DFT results

r2SCAN predicts that substitutional Cl on Si sites at the Σ11 (113)[1-10] symmetric tilt grain boundary of fluorite-type CoSi2 (solute swapped for a Si atom 1.1 Å from the plane of the boundary, one per 0.94 nm² of boundary area) (remark: not checked against measurements; may not be fully relaxed) has a solute binding energy relative to a substitutional site in bulk CoSi2, negative if bound of -1.08 eV.